Computed values

crystal; symmetry; system; method; remark; result
rutile GeO2; P42/mnm; osmium incorporated on the germanium sublattice (Os_{Ge}), charge +2, atom: Ge with 6 O at 1.83 to 1.98 Å, 3.5 Å from the defect; r2SCAN; -; "ground-state Bader charge of Ge 2.59 e; shift in the QTAIM atomic charge of Ge from its value in the defect-free crystal 0.01 e"
bare Ge(100), with buckled dimers (p(2×2)); -; "surface Ge atom (bonded to 3 Ge, and to Ru of the adsorbate; 0.5 Å below the adsorbate-free surface's top heavy atom; one of 2 alike) beside intact adsorbed Ru(EtCp)2, coverage 0.78 per nm²"; r2SCAN on r2SCAN+rVV10 geometries; partly dissociated, with a bond stretched by over 18%; "ground-state Bader charge of Ge 0.07 e; final-state partial charge on Ge from Bader analysis, including the charge of the core hole -0.25 e; range (max − min) of Ge 3d5/2 shifts over like atoms in the initial-state approximation 0.07 eV"
NbC; Fm-3m; vacancy-mediated germanium diffusion, substituting for C, as a complex with a vacant C site; r2SCAN; -; "germanium Bader net charge in the minimum-energy state -1.01 e; magnetic moment of Ge in the lowest-energy state 0 μB; ground-state relaxation volume 12.0 Å3; d_min(Ge-Nb) in the lowest-energy configuration 2.44 angstrom; d_min(Ge-C) in the lowest-energy configuration 3.17 angstrom"
excess Ge atom in non-crystalline TaC; -; relaxation started from the biggest holes in the network, averaged over sites; r2SCAN; a learned potential made the glass; "Bader partial charge of germanium at the transition state of the lowest-activation-energy hop 0.21 e; Bader atomic volume of Ge at the saddle point of the lowest-barrier jump 15.3 Å3; local magnetic moment of Ge at the transition state of the lowest-barrier jump 0 μB; nearest-neighbor distance of Ge at the saddle point of the lowest-barrier hop 2.04 angstrom"